{"compound": "Cd2SSe", "space_group": "R3m", "system": "neutral Cd vacancy (site 2 of 8), 48-atom cell, from the pure elements", "method": "DFT (LDA)", "remark": "doubtful: it includes the strain energy of another functional's geometry", "formation energy E_f [eV]": 3.9}
{"compound": "tetragonal LaYBC2(100)", "space_group": "I4mm, #107", "system": "9.4-Å-thick slab", "method": "BEEF-vdW", "remark": "doubtful: the cell's symmetry or starting geometry may have kept it from a lower structure", "electron work function [eV]": 3.8}
{"compound": "Sc2SbBi", "space_group": "Pbcm", "system": "Se substituting for Bi, 1 in 8", "method": "MACE-MPA-0 (machine-learned potential)", "ΔE_sub [eV]": -1.7}
{"compound": "monoclinic Y8IrZn2(110)", "space_group": "C2/m, #12", "system": "14.5-Å-thick slab", "method": "N12", "electron work function [eV]": 2.8}
{"compound": "cubic LaYAgAl(110)", "space_group": "F-43m, #216", "system": "5.2-Å-thick slab", "method": "hybrid DFT (HSE06)", "computed band-gap energy [eV]": 0.0}
{"compound": "monoclinic Ge2SbSe3", "space_group": "P21/m, #11", "method": "rVV10", "mean atomic volume [A^3/atom]": 27}
{"compound": "rhombohedral SnGeO3", "space_group": "R-3, #148", "system": "atomically thin sheet, 1-layer", "method": "r²SCAN+rVV10", "orientationally averaged effective hole mass (harmonic average) [m₀]": 1.327}
{"compound": "monoclinic CrPO5", "space_group": "Cc, #9", "system": "V_O^{0} defect (site 2 of 5), periodic cell with 28 atoms", "method": "DFT (r2SCAN)", "largest displacement magnitude among host-lattice atoms [Å]": 1.846}